Task: estimate the PBEsol result for Ti4NiCu3 (P4mm, tetragonal).
Answer: lowest zone-center optical phonon frequency (negative if imaginary) 53.25 1/cm

Q: What does PBEsol give for NaAgCdGeSe4 (I-4, tetragonal) (-0.5% axial strain in the [100] direction)?
A: The lowest zone-center optical phonon frequency (negative if imaginary) is 19.35 1/cm.